Calculated properties

Formula  Symmetry  System  Method  Remark  Result  experimental value
Ta$_{3}$W$_{4}$Mo  #123  (1 1 0) slab, film 6.8 angstroms in thickness  HSE06  -  workfunction 4.86 eV  -
W$_{2}$SeTe$_{3}$  #11  isolated sheet, 1-layer  HSE06  -  computed direct band gap 1.574 eV  -
TiMo  #59  (0 1 0) slab, film 7.9 angstroms in thickness  PBEsol  -  specific surface energy 2.75 J m-2  -
Mg$_{2}$In$_{7}$  #162  -  PET-OMat-S (machine-learned potential)  -  single-crystal elastic constant C44 8.12 GPa; isotropic Poisson ratio (VRH) 0.385; polycrystalline longitudinal sound velocity 2.757 km s⁻¹; polycrystalline shear wave velocity 1.194 km s⁻¹; elastic-constant Debye temperature T$_{D}$ 135.5 K  -
NaAuS$_{2}$O$_{8}$  #14  neutral O-site vacancy (site 2 of 4), 48-atom supercell, elemental reference states  r2SCAN+D3(BJ)-ATM  -  formation enthalpy 1.69 eV  -
corundum-type In$_{2}$O$_{3}$  #167  (11$\bar{2}$0) slab, film 8.3 angstroms in thickness  HISS  -  VBM depth below vacuum 8.16 eV  In2O3 (Ia-3): ionisation energy = 8.15 eV
RbKTlFeO4  I-4  -  HSE06  not the ground state  enthalpy of formation -1.33 eV atom⁻¹  -
Mg3HgSe4  P-43m  Tl substituting for Hg, 1 in 4  HSE06  -  computed widest band gap in the vicinity of the Fermi level 1.201 eV; computed occupied-unoccupied gap 0.167 eV; net spin magnetic moment per cell 1 Bohr magnetons; largest local spin magnetic moment μ$_{spin}$ 0.206 Bohr magnetons  -